According to r²SCAN, a Zn atom (bonded to 4 O; 3.25 Å from the defect) at an O vacancy (charge +2; the missing O was bonded to 2 In, 1 Ga and 1 Zn; nearest metals Zn at 2.5 Å, In at 2.5 Å, Ga at 2.7 Å, In at 2.8 Å and Zn at 3.1 Å) in InGaZnO4 in the amorphous phase (remark: such values missed their lab check; a learned potential made the glass) has an electric quadrupole interaction constant C_Q(⁶⁷Zn) of 18.3 MHz and an EFG asymmetry parameter η of 0.22.